Relaxed structures from a DFT study of Sn on In's site next to a vacancy of Ga in InGaAs2 (P-4m2); In and Ga in alternate (001) planes (the real alloy is mostly random)

They can include metastable forms, forms that only their symmetry keeps from distorting, and reference structures, such as a clean host or a free molecule. Many lattices were held, and may come from another functional. Learned potentials proposed many of the starting structures, and made any amorphous part.

A supercell with the defect (108 As, 53 Ga, 53 In and 1 Sn atoms, charge -2), relaxed in r2SCAN:
215
Lattice="12.459 -12.459 0 12.459 12.459 0 0 0 17.7673" pbc="T T T"
In 8.321 -8.313 0.003
In 12.459 -4.183 0.018
In 16.612 -4.185 0.018
In 4.146 -4.106 0.028
In 8.305 -4.147 0.004
In 12.456 -0.004 0.001
In 16.615 -0.004 0.003
In 12.456 4.161 0
In 16.616 4.165 0.002
In 8.31 8.312 0.011
In 12.461 8.342 0.018
In 12.441 -12.318 0.09
In 12.441 -8.416 0.088
In 4.172 0.137 0.089
In 4.163 4.034 0.098
As 8.309 -6.228 1.609
As 12.478 -6.248 1.613
As 16.595 -6.249 1.613
As 8.297 -2.069 1.611
As 12.459 -2.08 1.607
As 16.615 -2.082 1.607
As 20.779 -2.062 1.62
As 4.125 -2.031 1.627
As 8.329 2.08 1.608
As 12.469 2.079 1.605
As 16.608 2.081 1.606
As 20.756 2.072 1.62
As 8.301 6.228 1.608
As 12.46 6.24 1.604
As 16.613 6.243 1.605
As 12.48 10.418 1.61
As 12.64 -10.366 1.795
As 3.989 2.08 1.804
Ga 10.467 -10.346 2.848
Ga 6.171 2.08 2.854
Ga 14.539 -6.305 3.049
Ga 6.233 -6.228 2.959
Ga 10.403 -6.242 2.952
Ga 6.206 -2.056 2.964
Ga 10.378 -2.08 2.96
Ga 14.536 -2.08 2.966
Ga 18.692 -2.085 2.963
Ga 10.39 2.072 2.954
Ga 14.538 2.072 2.961
Ga 18.686 2.078 2.957
Ga 6.208 6.202 2.958
Ga 10.379 6.217 2.953
Ga 14.537 6.218 2.96
Ga 10.42 10.374 2.959
Ga 2.063 -2.031 3.053
As 14.549 -8.497 4.106
As 2.044 0.164 4.181
As 10.396 -8.313 4.306
As 10.386 -4.157 4.311
As 18.682 -4.162 4.31
As 6.229 -4.15 4.311
As 14.535 -4.149 4.306
As 6.2 0.022 4.302
As 10.372 -0.002 4.318
As 14.538 0.002 4.315
As 18.701 -0.002 4.315
As 22.863 0.018 4.321
As 6.211 4.132 4.305
As 10.377 4.148 4.316
As 14.536 4.145 4.316
As 18.692 4.154 4.315
As 10.375 8.295 4.312
As 14.545 8.285 4.31
In 12.589 -8.272 5.783
In 16.493 -8.28 5.814
In 8.332 -8.294 5.901
In 12.468 -4.171 5.919
In 16.6 -4.164 5.921
In 20.753 -4.162 5.916
In 4.156 -4.147 5.924
In 8.308 -4.148 5.915
Sn 0.087 -0.025 5.863
In 4.057 -0.006 5.852
In 8.267 0.004 5.903
In 12.452 -0.005 5.919
In 16.619 -0.003 5.921
In 20.779 0.001 5.932
In 8.273 4.153 5.901
In 12.453 4.159 5.919
In 16.616 4.158 5.92
In 12.465 8.294 5.895
As 12.467 -10.375 7.458
As 12.46 -6.266 7.512
As 16.614 -6.253 7.512
As 8.307 -6.227 7.53
As 4.166 -2.057 7.515
As 8.305 -2.069 7.528
As 12.457 -2.085 7.529
As 16.609 -2.08 7.531
As 20.752 -2.082 7.531
As 4.155 2.093 7.468
As 8.299 2.079 7.521
As 12.456 2.079 7.53
As 16.612 2.079 7.531
As 20.76 2.088 7.523
As 8.301 6.223 7.53
As 12.457 6.239 7.536
As 16.615 6.232 7.534
As 12.448 10.386 7.521
Ga 2.106 2.06 8.838
Ga 6.234 -6.229 8.884
Ga 10.394 -6.239 8.869
Ga 14.538 -6.237 8.861
Ga 18.674 -6.238 8.874
Ga 2.106 -2.064 8.877
Ga 6.228 -2.075 8.881
Ga 10.38 -2.083 8.881
Ga 14.532 -2.086 8.883
Ga 18.677 -2.084 8.89
Ga 22.816 -2.067 8.89
Ga 6.203 2.076 8.852
Ga 10.372 2.073 8.876
Ga 14.533 2.074 8.882
Ga 18.688 2.076 8.884
Ga 22.847 2.06 8.854
Ga 10.374 6.228 8.881
Ga 14.538 6.231 8.884
As 10.398 -8.322 10.222
As 14.528 -8.323 10.215
As 6.227 -4.151 10.239
As 10.386 -4.163 10.235
As 14.535 -4.164 10.234
As 18.683 -4.162 10.239
As 2.077 0.006 10.233
As 6.222 0.006 10.23
As 10.378 -0.003 10.235
As 14.534 -0.003 10.236
As 18.688 -0.002 10.238
As 22.848 0.005 10.239
As 6.22 4.145 10.229
As 10.378 4.151 10.236
As 14.534 4.154 10.238
As 18.692 4.152 10.239
As 10.388 8.309 10.235
As 14.529 8.315 10.231
In 8.32 -8.309 11.836
In 12.469 -8.314 11.847
In 8.309 -4.15 11.844
In 12.462 -4.165 11.85
In 4.148 -4.13 11.849
In 20.761 -4.148 11.845
In 8.297 0.006 11.842
In 12.455 -0.001 11.845
In 16.61 -0.001 11.849
In 20.765 0.006 11.849
In 4.141 4.142 11.84
In 8.293 4.154 11.841
In 12.455 4.16 11.847
In 16.613 4.161 11.849
In 12.467 -12.445 11.857
In 16.605 -4.166 11.852
In 4.154 0.013 11.853
In 12.462 8.327 11.856
As 8.308 -6.23 13.45
As 12.465 -10.377 13.469
As 12.466 -6.238 13.461
As 16.604 -6.241 13.46
As 4.145 -2.062 13.464
As 8.304 -2.073 13.452
As 12.461 -2.08 13.452
As 16.611 -2.081 13.454
As 20.768 -2.073 13.454
As 4.145 2.081 13.467
As 8.303 2.081 13.454
As 12.46 2.08 13.453
As 16.612 2.08 13.454
As 20.768 2.082 13.455
As 8.304 6.232 13.453
As 12.461 6.24 13.454
As 16.609 6.242 13.453
As 12.466 10.397 13.466
Ga 10.383 -10.382 14.822
Ga 14.536 -6.269 14.843
Ga 6.23 -6.224 14.81
Ga 10.384 -6.242 14.813
Ga 6.228 -2.066 14.815
Ga 10.382 -2.083 14.806
Ga 14.535 -2.092 14.813
Ga 18.689 -2.084 14.808
Ga 22.844 -2.064 14.816
Ga 2.078 -2.036 14.848
Ga 6.229 2.076 14.822
Ga 10.38 2.075 14.805
Ga 14.535 2.075 14.809
Ga 18.691 2.076 14.808
Ga 6.225 6.215 14.816
Ga 10.381 6.234 14.808
Ga 14.536 6.243 14.815
Ga 2.077 2.076 14.858
As 10.403 -8.305 16.171
As 14.535 -8.317 16.221
As 10.386 -4.156 16.16
As 14.535 -4.164 16.167
As 18.688 -4.155 16.166
As 6.22 -4.146 16.167
As 2.077 0.014 16.224
As 6.209 -0.001 16.171
As 10.382 -0.003 16.156
As 14.536 -0.005 16.159
As 18.692 -0.003 16.159
As 22.864 0 16.172
As 6.203 4.151 16.176
As 10.382 4.155 16.155
As 14.536 4.157 16.159
As 18.694 4.154 16.161
As 10.387 8.312 16.164
As 14.536 8.319 16.17
In 8.296 0.01 17.763
In 20.779 0.011 17.763
In 8.295 4.148 17.761
